Calculated properties

compound & space group & case & functional & indium acceptor ionization energy [eV] & depth of the defect's deepest level from the nearer band edge [eV] \\
\hline
GeAs & P63/m & In on Ge's site & r2SCAN, against HSE06's band edges & 0.51 & 0.51 \\